With AM05, we obtain for ordered CuGa0.25Al0.75 in No. 123 (remark: doubtful: it includes the strain energy of another functional's geometry) a ΔE_f of -0.13 eV atom⁻¹. With DFT (LDA), we obtain for Hf2ZrSSe5 in No. 156 a calculated bandgap of 0.26 eV. With DFT (r2SCAN), we obtain for ordered MgSn0.5Si0.5N2 in No. 121 a conduction-band effective mass of 0.25 mₑ. Calculations on Ba4Tl3InSb4 in No. 8 with DFT-PBEsol yield a lowest optical phonon frequency at Γ (imaginary shown as negative) of 38.74 cm^-1. Calculations on ordered In0.5Al1.5NP in No. 156 (at the lattice parameters of GaAl3N2P2) with hybrid DFT (HSE06) (remark: without LO-TO splitting) yield a highest phonon wavenumber at q = 0 (without LO–TO splitting) of 777 cm^-1. With DFT (r2SCAN), we obtain for Ga4C3 in No. 166 (-1.6% (0001) biaxial strain) a lowest optical phonon frequency at Γ (imaginary shown as negative) of 101.8 cm^-1. With DFT (r2SCAN), we obtain for Mn2Pb3Se2Te3 in No. 160 (remark: not the ground state) a hole eff. mass (directional harmonic avg.) of 0.140 mₑ and a largest local spin magnetic moment μ_spin of 4.654 μB. With DFT (r2SCAN), we obtain for B3N2P in No. 44 a largest B–ligand distance in the first coordination shell of 1.667 Å. Calculations on ordered NbRhSb0.25P0.75 in No. 215 with DFT (r2SCAN) (remark: without LO-TO splitting) yield a highest phonon wavenumber at q = 0 (without LO–TO splitting) of 289 cm^-1. With evGW0@PBEsol, we obtain for AlB2N3 in No. 36 (at 4 GPa) a calculated bandgap of 6.10 eV. Calculations on CaBiPO6 in No. 149 with hybrid DFT (HSE06) yield a calculated minimum vertical band gap of 3.284 eV. With PET-MAD-S 1.6 (machine-learned potential), we obtain for Na2PtSe2 in No. 36 (+1.2% uniaxial deformation along [010]) a lowest optical phonon frequency at Γ (imaginary shown as negative) of 20.61 cm^-1. Calculations on ordered Sn0.5Ge0.5S0.5Se0.5 in No. 59 (at 1.5 GPa) with DFT-PBEsol yield a lowest optical phonon frequency at Γ (imaginary shown as negative) of -41.49 cm^-1. With DFT (r2SCAN), we obtain for GeSn6C in No. 156 (+2.4% (0001) biaxial strain) a lowest optical phonon frequency at Γ (imaginary shown as negative) of 30.26 cm^-1. Calculations on TaAlSi in No. 43 with DFT (r2SCAN) yield a lattice constant a of 4.967 Å, a unit-cell edge length b of 8.828 Å, a lattice parameter c of 8.399 Å, a density of 8.513 g cm⁻³ and an avg. NN distance r_NN of 2.617 Å. With DFT (r2SCAN), we obtain for ordered Ge0.25Si0.75 in No. 10 a calculated bandgap of 0.43 eV. Calculations on SrAu2GaSn in No. 119 with hybrid DFT (HSE06) yield a bulk modulus B of 67 GPa. With DFT (r2SCAN), we obtain for SrAs2Se2S2 in No. 1 a density of 3.853 g cm⁻³, an avg. NN distance r_NN of 2.395 Å, a lattice constant a of 5.714 Å, a unit-cell edge length b of 6.073 Å, a lattice parameter c of 6.246 Å and an average S nearest-neighbor distance of 2.246 Å. Calculations on Ga3AlP4 in P-4m2 (-1.5% biaxial strain in the (001) plane) with DD-r²SCANH yield a calculated bandgap of 2.19 eV. Calculations on VCr7 in No. 139 with RPA@r²SCAN yield a ΔE_f of -0.03 eV atom⁻¹. Calculations on CsRbPbZn2S4 in No. 8 with DFT-PBEsol yield a ΔE_f of -0.91 eV atom⁻¹. Calculations on NbSi4C5 in I-4 with DFT-PBEsol (remark: without LO-TO splitting) yield a highest phonon wavenumber at q = 0 (without LO–TO splitting) of 780 cm^-1. Calculations on RbAsH in P-1 with hybrid DFT (HSE06) yield a largest normal-mode wavenumber at the simulation cell's Brillouin-zone center of 2038 cm^-1. Calculations on CdY2Ag in No. 123 with DFT (LDA) (remark: without LO-TO splitting) yield a highest phonon wavenumber at q = 0 (without LO–TO splitting) of 161 cm^-1. With M06, we obtain for ordered BeSe0.25Te0.75 in No. 115 a calculated bandgap of 3.51 eV. Calculations on RhAsSe in No. 198 (at 10 GPa) with DD-RSH-CAM yield a calculated bandgap of 1.51 eV. Calculations on ordered Mg0.5Zn0.5CuGa in No. 164 with hybrid DFT (HSE06) (remark: without LO-TO splitting) yield a highest phonon wavenumber at q = 0 (without LO–TO splitting) of 243 cm^-1. With hybrid DFT (HSE06), we obtain for ordered YSc0.5Ga0.5N2 in No. 47 (at the lattice parameters of Y2ScInN4) an avg. NN distance r_NN of 2.358 Å and a mean distance between the gallium site and the 6 closest atoms of 2.365 Å. With DFT (r2SCAN), we obtain for ordered LiMg0.75Zn0.25As in No. 215 a hole eff. mass (directional harmonic avg.) of 0.285 mₑ and a formation energy referenced to the F-43m phases of LiMgAs and LiZnAs of 11.75 meV per atom. Calculations on LuCuOS in No. 67 with DFT (r2SCAN) (remark: without LO-TO splitting) yield a highest phonon wavenumber at q = 0 (without LO–TO splitting) of 574 cm^-1. Calculations on NaSnAlF6 in No. 1 with DFT-PBEsol yield a low-frequency dielectric constant of 16.8. With HISS, we obtain for Li2HgSiSe4 in No. 121 an elastic stiffness coefficient c33 of 49.25 GPa, an elastic stiffness coefficient c44 of 18.83 GPa, a polycrystalline Poisson's ratio ν (Hill average) of 0.307, a longitudinal sound speed in the polycrystalline material of 3.628 km s⁻¹, a S-wave velocity of the polycrystalline material of 1.916 km s⁻¹ and an elastic-constant Debye temperature T_D of 222.2 K.